We ran evGW0@r²SCAN on a Zn substitutional on Cd (ZnCd) (site 3 of 3) in MgCd$_{5}$Te$_{6}$ (space group P2) (substitution level 1/10) and found that its theoretical widest band gap in the vicinity of the Fermi level is 1.869 eV and its theoretical energy of the lowest unoccupied state relative to the highest occupied state is 1.869 eV. When Ru3CoRh2Al6 (space group Cmmm) is calculated with SG4, the density of states N(E) averaged over approximately E$_{F}$ ± 0.4 eV is 0.496 states/eV per atom. We ran HISS on the (110) facet of YAg$_{2}$Al (space group Fm-3m) (film 11.9 angstroms in thickness) and found that its work function Φ is 3.6 eV. We ran r2SCAN on a neutral missing Mn atom (VMn) (next to 4 Co and 8 Ni) in Mn$_{2}$CoNi$_{5}$ (space group P4/mmm) (32-atom supercell, elemental reference states) and found that its E$_{form}$ is 2.5 eV. When a neutral missing In atom (VIn) (4-fold site) in In$_{2}$Ga$_{4}$N$_{5}$As (space group P3) (36 atoms/cell) is calculated with PBEsol, the total magnetization of the cell is 2.946 μ_B and the largest single-site spin moment (m$_{max}$) is 0.403 μ_B. When CaRuC (space group P4/nmm) is calculated with r2SCAN, the length of lattice vector a is 3.759 Å, the c lattice constant is 8.089 Å, the mass density is 4.450 g/cm^3, the mean nearest-neighbour distance is 2.391 Å and the average bond length from C to its 4 closest atoms is 2.066 Å. We ran HSE06+D3(BJ) on GeSbTe (space group Pnna) and found that its conduction-band effective mass is 0.39 mₑ. When a Se substitutional on Ag (SeAg) (site 1 of 2) in Ag$_{3}$PS$_{4}$ (space group Pmn2$_{1}$) (substitution level 1/12) is calculated with PBEsol, the substitutional energy is 1.3 eV. When Ir substituting for Ge in β-Ge3N4 (space group P63/m) (1 in 18) is calculated with HSE06, the substitutional energy is 4.6 eV. In experiments on undoped YCuO2 (phase not stated), the optical gap is 3.5 eV. We ran HSE06 on Pb substituting for Y in delafossite YCuO2 (space group R-3m) (1 in 7) and found that its theoretical widest band gap in the vicinity of the Fermi level is 3.297 eV, its theoretical energy of the lowest unoccupied state relative to the highest occupied state is 0.736 eV, its total magnetization of the cell is 1 μ_B and its largest single-site spin moment (m$_{max}$) is 0.189 μ_B. When Ge substituting for Al (next to 1 Ni and 7 Ru) in Ru6NiAl7 (space group R-3) (1 in 14) is calculated with SOGGA, the density of states N(E) averaged over approximately E$_{F}$ ± 0.4 eV is 0.653 states/eV per atom. When Al2S2Se (space group C2/m) is calculated with HISS, the conduction-band effective mass is 0.61 mₑ. We ran PBEsol on the (11-20) facet of Ba$_{2}$RhNi (space group R3m) (film 8.5 angstroms in thickness) and found that its theoretical band gap is 0.0 eV. We ran r2SCAN on a (11-20) film of Au$_{2}$InSn (approximately 8 Å thick, indexed in the unit cell of the ordered structure) and found that its density of states N(E) averaged over approximately E$_{F}$ ± 0.2 eV is 0.365 states/eV per atom. When Zr2TiNbN4 (space group P4mm) is calculated with PBEsol, the cell volume per atom is 11 Å3/atom. When Rb2PdSe2 (space group Immm) is calculated with r²SCAN+SOC, the cell volume per atom is 30 Å3/atom. When Ca$_{6}$Mg$_{2}$N (space group Fm-3m) is calculated with rMS-RPBEl, the density of states N(E) averaged over approximately E$_{F}$ ± 0.4 eV is 0.752 states/eV per atom. When the (110) facet of Y$_{2}$TeSe (space group P4mm) (film 5.8 angstroms in thickness) is calculated with r2SCAN, the theoretical band gap is 0.0 eV. When a neutral Te-on-Pb antisite defect (TePb) (site 7 of 7) in Pb$_{7}$Se$_{3}$Te$_{4}$ (space group Cm) (42-atom supercell, elemental reference states) is calculated with r2SCAN, the E$_{form}$ is 2.3 eV. When a Cu substitutional on Al (CuAl) in B20 PtAl (space group P2$_{1}$3) (substitution level 1/16) is calculated with HSE06, the substitutional energy is 2.3 eV. When a Mo substitutional on Mg (MoMg) in MgCN$_{2}$ (space group R-3m) (substitution level 1/13) is calculated with PBEsol, the total magnetization of the cell is 2 μ_B and the largest single-site spin moment (m$_{max}$) is 1.304 μ_B. We ran LDA on CaPtAs (space group I41md) and found that its density of states N(E) averaged over approximately E$_{F}$ ± 0.4 eV is 0.415 states/eV per atom. We ran PBEsol on a Cd substitutional on Cu (CdCu) in L12 PtCu$_{3}$ (substitution level 1/24) and found that its density of states N(E) averaged over approximately E$_{F}$ ± 0.4 eV is 0.438 states/eV per atom. When an Al substitutional on Mg (AlMg) in MgTiTa (space group P4/nmm) (dopant: Al, 12.5%) is calculated with HSE06, the density of states N(E) averaged over approximately E$_{F}$ ± 0.4 eV is 0.636 states/eV per atom. When the (010) facet of ZrGe (space group Cmcm) (film 15.1 angstroms in thickness) is calculated with r²SCAN+SOC, the work function Φ is 3.4 eV. We ran PET-OMat-S+D3(BJ) (machine-learned potential) on a Si substitutional on Sb (SiSb) (site 1 of 2) in Ga$_{7}$As$_{5}$Sb$_{2}$ (space group Cm) (substitution level 1/6) and found that its substitutional energy is 0.3 eV. When a neutral missing Zn atom (VZn) in Ca$_{2}$Pt$_{3}$Zn (space group R-3m) (24-atom supercell, elemental reference states) is calculated with r2SCAN, the E$_{form}$ is 1.8 eV. When an In substitutional on Cu (InCu) (site 1 of 2) in SrCu$_{3}$O$_{4}$ (space group Cmmm) (substitution level 1/12) is calculated with r2SCAN, the density of states N(E) averaged over approximately E$_{F}$ ± 0.4 eV is 0.119 states/eV per atom, the near-E$_{F}$ spin polarization is -35.55 % and the largest single-site spin moment (m$_{max}$) is 0.559 μ_B. We ran HSE06 on a neutral missing Ge atom (VGe) (site 4 of 5) in Sn$_{3}$Ge$_{5}$ (space group Cm) (32-atom cell, Ge-rich growth conditions) (remark: doubtful: it includes the strain energy of another functional's geometry) and found that its E$_{form}$ is 1.9 eV. When the (100) facet of Mg$_{2}$CdZn$_{2}$Se$_{5}$ (space group Imm2) (film 6.2 angstroms in thickness) is calculated with HISS, the ionization energy is 6.7 eV. When TaIrSi (space group Pnma) is calculated with SCAN+rVV10, the density of states N(E) averaged over approximately E$_{F}$ ± 0.4 eV is 0.270 states/eV per atom. When the (100) facet of Ti$_{6}$MoCu (space group I4/mmm) (film 8.6 angstroms in thickness) is calculated with r2SCAN, the mean nearest-neighbour distance is 2.608 Å, the extent of the slab's atomic coordinates along the surface normal is 6.333 Å and the minimum interatomic distance is 2.501 Å.